First-principles data

- HfSiO₄ in F-43m, #216, uniaxial strain ε = -3.6% along [111]: r2SCAN+SOC theoretical smallest direct gap 5.285 eV
- KBiZr₂O₆ in C2/m, #12, +1.5% isotropic strain within the (010) plane: HSE06@PBE theoretical smallest direct gap 4.214 eV
- K8Te3Se in Pm-3m: HSE06@PBE theoretical smallest direct gap 2.786 eV
- LaYSe3 in P3m1, on the lattice of LaYS3: GW (G0W0 from PBE) theoretical smallest direct gap 1.959 eV
- MgCdZn₂Se₄ in Amm2, #38: HSE06@PBE theoretical smallest direct gap 2.202 eV
- CdI2-type HfS₂, +0.8% isotropic strain within the (0001) plane: HSE06@PBE theoretical smallest direct gap 2.806 eV
- Al2TeSe in P3m1: HSE06@PBE theoretical smallest direct gap 2.007 eV
- Na3AsSe3 in P213, +1.2% biaxial strain in the (001) plane: HSE03 theoretical smallest direct gap 2.711 eV
- PbGeTe2 in C2/m, on the lattice of SnGeTe2: RPBE (remark: doubtful: the cell's symmetry or starting geometry may have kept it from a lower structure) theoretical smallest direct gap 0.660 eV
- wurtzite GaAs, under an applied pressure of 2 GPa: PBEsol theoretical smallest direct gap 0.634 eV [measured: GaAs (cubic, F-43m) at ambient pressure: band gap = 1.4 eV (298 K)]
- LaBiAl₂O₆ in I-42m, #121: revPBE theoretical smallest direct gap 2.639 eV
- HgTe in P3₂21, #154, +2.25% isotropic strain within the (0001) plane: GW (G0W0 from PBE) theoretical smallest direct gap 0.768 eV [measured: unstrained HgTe (F-43m): band gap = 0.0 eV (300 K)]